When HfTiNi2Si2 (P-4m2) is calculated with HSE06, the computed band gap is 1.00 eV.